First-principles data

triclinic HgMo₆S₈ (space group P-1) / r2SCAN / net magnetic moment μ: 0.0 μ_B/atom
IrTeI (space group P42/mmc) / rev-vdW-DF2 / net magnetic moment μ: 0.0 μ_B/atom
cubic Ta₃Pb (space group Pm-3n) / r2SCAN / net magnetic moment μ: 0.0 μ_B/atom
cubic KNaO (space group P-43m) / HSE06 / net magnetic moment μ: 0.0 μ_B/atom